Q: What does ωB97M-V/SMD//B3LYP-D4 give for silicon–carbon bond cleavage by the F⁻ ion in water for SiC or SiCO modeled as the cluster Si(CH2SiH3)F2-CH2SiH3 (3 extra explicit H2O, [etchant] = 1 M, associative pathway) (remark: this method missed its lab check; B3LYP-D4 and ωB97M-V disagree, so the saddle may be misplaced)?
A: The gas-phase electronic contribution to the activation free energy at 25 °C is 10.3 kJ mol⁻¹, the continuum solvation contribution to the Gibbs energy of activation at 25 °C is 77.2 kJ mol⁻¹, the ΔZPVE term in ΔG‡ (25 °C) is 5.0 kJ mol⁻¹, the thermal enthalpy component of the free energy barrier at 25 °C is -6.5 kJ mol⁻¹ and the entropic contribution (−TΔS‡) to the Gibbs free energy of activation at 25 °C is 72.8 kJ mol⁻¹.

Task: estimate the optB88-vdW//r2SCAN+rVV10 result for (2,4-dimethylpentadienyl)(ethylcyclopentadienyl)ruthenium adsorbed on a full inhibitor layer of acetylacetone (enol) (bound by Hacac + NH2* → C5H7O2* + NH3; 3.4 per nm²) on amorphous Si3N4 with surface densities of 4.3 NH2 and 4.3 NH per nm² (surface cell area 1.16 nm²) (remark: not checked against measurements; one patch of a glass that a learned potential made; the slab has a lower form).
Answer: energy change on adsorption of the intact molecule (negative if bound) -0.94 eV

Task: estimate the r2SCAN+rVV10 on rescaled rev-vdW-DF2 geometries result for subsurface H migration toward the (110) surface of Mo (H areal density 1.8 nm⁻², from the energetically preferred site 2.15–4.3 Å below the surface to that in the top 2.15 Å).
Answer: ZPE-uncorrected overall barrier 0.38 eV

Q: What does ωB97M-V//ωB97X-D3(BJ) give for the gas-phase dissociative ionization e⁻ + GeH3(iPr) → GeH2(iPr) + H⁺ + 2 e⁻ (remark: not checked against measurements)?
A: The thermochemical reaction threshold ΔE(0 K) is 17.02 eV.

Q: What does scalar-relativistic r2SCAN give for a pair of neutral Mg and Rh atoms in vacuum (lowest-energy spin-unrestricted solution found)?
A: The excess of α over β electrons at an interatomic distance of 1.2 Å is 1, the excess of α over β electrons at an interatomic distance of 1.3 Å is 1, the excess of α over β electrons at an interatomic distance of 1.4 Å is 1, the excess of α over β electrons at an interatomic distance of 1.5 Å is 1, the excess of α over β electrons at an interatomic distance of 1.6 Å is 1 and the excess of α over β electrons at an interatomic distance of 1.8 Å is 1.

Q: What does ωB97M-V/SMD//B3LYP-D4 with 12 explicit outer waters plus a DLPNO-CCSD(T) correction found without them give for the aqueous deprotonation reaction [AuCl2(H2O)2]⁺ → [AuCl2(OH)(H2O)] + H⁺ (remark: the same calculation in ωB97M-V/SMD missed its lab check; the method's mean absolute error on like measurements is 1.9 log units)?
A: The ionisation constant pKa at 25 °C is -0.1.

Q: What does PBEsol on HSE06 geometries give for the mean line of the regular Al atoms inside the amorphous Al2O3 in a stack of amorphous Al2O3 film on amorphous InGaZn4O7 (remark: one small model of the interface; the frozen core made Al's shifts 12% off in test molecules)?
A: The standard deviation of the initial-state Al 2p core-level shift across atoms is 0.28 eV.

Task: estimate the r2SCAN (VASP) result for Sb on Ge's site at the intrinsic stacking fault on (111) in Ge [Fd-3m] (charge 0, with its carrier, as in a heavily doped crystal) (remark: not checked against measurements).
Answer: segregation energy at the site closest to the fault plane (negative = bound) -0.073 eV

Q: What does PBEsol on rescaled r2SCAN geometries give for a free-standing 0.64 nm thick (110) film of Ir-Al compound IrAl [No. 221] (conduction along [001] at 300 K, 3 atomic planes thick) (remark: not checked against measurements)?
A: The ballistic-limit G/W (chemical potential shift Δμ = -0.2 eV) is 8.73 G₀/nm, the ballistic-limit G/W (chemical potential shift Δμ = -0.1 eV) is 8.99 G₀/nm, the ballistic-limit G/W (chemical potential shift Δμ = +0.1 eV) is 8.44 G₀/nm and the ballistic-limit G/W (chemical potential shift Δμ = +0.2 eV) is 7.96 G₀/nm.

Task: estimate the transition-state theory on HSE06-D3(BJ)//r2SCAN+rVV10 result for the reaction MoO2Cl2 → MoO2Cl* + Cl* on hydroxylated wurtzite ZnO(0001) (5.6 bridging OH/nm²) (surface cell area 1.08 nm², p = 10 Pa) (remark: r2SCAN+rVV10 missed its lab check on sticking probabilities; a higher saddle may lie on the way; a lower path may exist; includes a rearrangement of the surface; other bonds change too; the polar slab has an unscreened field).
Answer: kB T² d ln k/dT for the reaction from the adsorbed state at 250 °C 0.21 eV, decadic logarithm of the rate coefficient in s⁻¹ for reaction out of the adsorbed state at 250 °C 10.6 and log10 of the one-way (forward) rate per site in s⁻¹ at 250 °C, with no reverse reaction 4.2

Task: estimate the r2SCAN-D4//ωB97X-D3(BJ) result for the insertion channel of the gas-phase SiH2 + TaF5 reaction leading to Ta(SiH2F)F4 (remark: the same calculation in ωB97M-V missed its lab check on transition metals' reaction enthalpies).
Answer: enthalpy of reaction at 298 K -186.1 kJ mol⁻¹

Task: estimate the DFT (r2SCAN) result for dissolved Cu in ZrC (zirconium carbide) [No. 225] (rich conditions defined by equilibrium with the elemental solids or by vacancy formation energies falling to zero, other intermetallic or compound phases disregarded) (remark: not checked against measurements).
Answer: equilibrium interstitial diffusion activation energy Q in the Zr-rich limit, measured from its lowest-energy site 4.17 eV and equilibrium interstitial diffusion activation energy Q in the C-rich limit, measured from its lowest-energy site 3.03 eV

Task: estimate the RPBE//rev-vdW-DF2 result for the reaction TaCp(CO)3* → TaCp(CO)2* + CO* on Al-terminated Al3Ta(110) (remark: this method puts whole depositions too far uphill).
Answer: energy change of the surface reaction, each species adsorbed on its own -0.27 eV

Q: What does ωB97X-D3(BJ) give for the gas-phase complex formed by MoOF4 and SiH3NHSiH3 before they react to give MoO(N(SiH3)2)F3 with loss of HF (singlet; second reactant: a molecular model of an imide bridge; surface modeled: silicon nitride)?
A: The S_rel (298 K, 1 bar, separated reactants as zero) is -186.2 J/(mol K) and the sum of Hirshfeld atomic charges Σq over the fragment from reactant 1 is -0.08 e.

Q: What does r2SCAN + Boltzmann transport with a constant mean free path give for NbBe2 [Fd-3m] (r2SCAN structure) (remark: not checked against measurements)?
A: The transverse ordinary magnetoresistance Δρ/ρ0 (three-axis mean, B × mean free path = 100 T·nm) is 2.0 %, the transverse ordinary magnetoresistance Δρ/ρ0 (three-axis mean, B × mean free path = 1000 T·nm) is 57 %, the three-axis-averaged longitudinal orbital magnetoresistance at Bλ = 100 T·nm is 0.96 % and the three-axis-averaged longitudinal orbital magnetoresistance at Bλ = 1000 T·nm is 18 %.

Task: estimate the ωB97X-D3(BJ) result for gaseous GeH3(SiMe3) (name: (trimethylsilyl)germane).
Answer: vibrational zero-point energy 3.677 eV